1. Q³ α-cristobalite SiO2(101) surface (4.9 SiOH nm⁻²), band of the rock of CH3 bonded to N (mixed with the bend of OH bonded to Si; antisymmetric N-C stretch of CH3 bonded to N; the 3rd highest in wavenumber of 3 such; one mode per cell) at the reacting site after the step O-H* + Mo(NMe2)4 → O-Mo(NMe2)3* + HNMe2, simulation cell of 1.6 nm²: rev-vdW-DF2 (remark: such values missed their lab check in r2SCAN+rVV10; the product may have lower forms) wave number (harmonic) 994 cm^-1